Computed values

the Al0.0625Ga0.9375As0.3125P0.6875/Al0.375Ga0.625As0.75P0.25 heterojunction (substrate: In0.125Ga0.875P(110)) was studied in HSE06 with spin–orbit coupling, where its conduction band offset Ec(second layer) − Ec(first layer) equals -0.248 eV, its valence band offset Ev(first layer) − Ev(second layer) equals -0.155 eV, its computed bandgap of the first layer equals 2.05 eV and its computed bandgap of the second layer equals 1.64 eV.
P63mc AlN(10-10) on Pmc21 AlGaN2(010) [wurtzite (10-10)] was studied in r2SCAN+rVV10 with HSE06 band edges, where its valence band offset Ev(film) − Ev(substrate) equals -0.450 eV and its conduction band offset Ec(film) − Ec(substrate) equals 0.805 eV.
Within r2SCAN+rVV10, cubic TiC(100)/cubic TiN(100) is found to have a work of interfacial separation of 4.03 J m⁻², a shortest distance across the interface of 2.10 Å and a contact potential Vc of 1.72 eV.
Within HSE06 with spin–orbit coupling, the ZnO/Mg0.125Cd0.125Zn0.75O heterojunction (substrate: GaN(10−10)) (remark: this method failed a lab check: barrier for holes) is found to have a valence band offset Ev(first layer) − Ev(second layer) of 0.0439 eV.
fcc Pd(100)/chalcopyrite CaGeN2(001) was studied in r2SCAN+rVV10, where its shortest distance across the interface equals 2.01 Å and its potential step due to the interface dipole equals 1.31 eV.
Within r2SCAN+rVV10 with HSE06 band edges, monolayer WSe2 on Cu(110) (remark: this method failed a lab check: a barrier's change between two contacts, against spectra) is found to have an n-type Schottky barrier of 0.644 eV and a p-type Schottky barrier of 1.11 eV.
Within DFT-r2SCAN, rhombohedral AlSc3O6 in R-3, #148 is found to have a B0 of 194 GPa.
Within r2SCAN+rVV10 with HSE06 band edges, the TiAl(101)–tetragonal zirconia-structured HfO2(101) interface is found to have an n-type Schottky barrier of 1.83 eV.